First-principles data

Formula; Space group; Case; Functional; Remark; Calculated bandgap energy [eV]
Ni₂ZrGe₂; I4/mmm; (1 0 0) surface, 5.7 Å thick film; HSE12s; -; 0.00
Ta₃Te₄; P6₃/m; (0001) surface, 8.9 Å thick film; HISS; -; 0.00
half-Heusler VRuSb; -; (1 1 0) surface, 8.4 Å thick film; MVS; doubtful: the gap is so narrow that the bands may be crossed or inverted; 0.08
La6Ag5Al; Cmmm; (010) surface, 8.0 Å film; DFT-r2SCAN; -; 0.00
Au₅Ag₄Zn₄; I4/m; (1 1 0) surface, 21.3 Å thick film; DFT-HSE06; -; 0.00
Sr₂AsCl; R3̄m; (112̄0) surface, 8.9 Å thick film; DFT-r2SCAN; -; 1.33
Sc2Zr2SeS5; Pm; -; SCAN; -; 0.00
CaAl₂Te₄; P4/nbm; (1 0 0) surface, 12.0 Å thick film; HSE03; -; 2.24
V3Mo; Cmcm; (110) surface, 14.6 Å film; DFT-HSE06; -; 0.00
MgY₂; P4/mmm; -; WC; -; 0.00
MoPtPd; Imm2; -; HISS; -; 0.00
Sc₃InN₄; I4/mmm; (1 0 0) surface, 4.5 Å thick film; DFT-HSE06; -; 2.27
KLiCrO₄; I4̄; (1 0 0) surface, 5.5 Å thick film; r2SCAN+rVV10; -; 3.39
orthorhombic perovskite ZnGeO₃; -; -; DFT-HSE06; -; 4.00
KCd₂F₅; Immm; (1 0 0) surface, 3.5 Å thick film; DFT-HSE06; -; 5.54
Ag3Al; -; (11-20) film, about 9 Å thick, with Au for the outermost Ag; DFT-HSE06; -; 0.00